First-principles data

*CH3C(CH)OH → *CH3C(CH)O + *H over Ir(211)
functional: harmonic transition-state theory on optB88-vdW//rev-vdW-DF2
remark: the same calculation in rev-vdW-DF2 missed its lab check on barriers; the barrier may be too low, as DFT didn't follow the whole path
log10 of the forward rate constant in s⁻¹ (200 °C): 9.6
log10 of the forward rate constant in s⁻¹ (300 °C): 10.2
log10 of the forward rate constant in s⁻¹ (400 °C): 10.7
log10 of the backward rate constant in s⁻¹ (300 °C, per site at unit coverages): 4.0

reaction Ru(EtCp)* + O* → Ru* + cyclo[C(CH2CH3)(O)CHCHCHCH]* on Ru(10-15)
functional: harmonic transition-state theory on RPBE//rev-vdW-DF2
remark: the saddle is only one stage's, and another may be higher; the barrier may be far too high, as the path may not begin at the reactant's lowest pose; DFT didn't follow the whole path
log10 of the forward rate constant in s⁻¹ (200 °C, per site at unit coverages): -13.4
log10 of the forward rate constant in s⁻¹ (300 °C, per site at unit coverages): -8.8
log10 of the forward rate constant in s⁻¹ (400 °C, per site at unit coverages): -5.6
log10 of the backward rate constant in s⁻¹ (300 °C, per site at unit coverages): 8.9